DFT results

When a Ga0.9375In0.0625Sb/In0.125Al0.0625Ga0.8125Sb heterostructure, coherently strained to (001)-oriented GaSb is calculated with HSE06+SOC, the electron barrier from the first layer into the second layer is 0.0402 eV, the hole barrier from the first layer into the second layer is -0.000701 eV, the calculated bandgap of the first layer is 0.499 eV and the calculated bandgap of the second layer is 0.539 eV. When the orthorhombic MgB4(101)/chalcopyrite AgInTe2(001) heterojunction is calculated with r²SCAN+rVV10 with HSE06 band edges, the hole barrier from the film into the substrate is 0.208 eV and the electron barrier from the substrate into the film is 0.0846 eV.